First-principles data

Compound & Space group & Theory & Remark & Energy of mixing from Ba2TiSnO6 and Sr2TiSnO6 in the Fm-3m structure [meV/atom] \\
\hline
BaSrTiSnO6 & F-43m & r²SCAN & doubtful: the cell and its end members may not have kept one structure & 5.412 \\